Simulation summary

We ran PBE on Zn2AlSi2N5 in #4 and found that its G-modulus is 116 GPa and its elastic modulus is 289 GPa. We ran r²SCAN on ScVN2 in R-3m and found that its volume is 10.0 A^3/atom. We ran r²SCAN on CaRhSi3 in Cmmm and found that its density ρ is 4.18 g cm⁻³, its cohesion energy is 4.89 eV/atom and its density of states at the Fermi level is 0.381 per eV per atom. When SbF5 (antimony pentafluoride) in #12 is calculated with r2SCAN+D4, the density ρ is 4.27 g cm⁻³. When UVF6 in Fm-3m is calculated with r2SCAN+U, the largest atomic magnetic moment is 2.22 μ_B, the μ_0M_s is 0.38 T and the energy change from FM to the most stable non-FM ordering is 4 meV per magnetic atom. When Y2Co9Ni8 in R-3m is calculated with r²SCAN, the density ρ is 8.29 g cm⁻³, the E_hull (compound itself excluded from the hull) is 29 meV atom⁻¹, the cohesion energy is 4.77 eV/atom and the density of states at the Fermi level is 0.73 per eV per atom. We ran r2SCAN+U on K2NaTiF6 in #71 and found that its heat of formation is -3.37 eV/atom. We ran GW (G0W0@r2SCAN) on KLiZnSe2 in #119 and found that its computed band gap is 3.56 eV.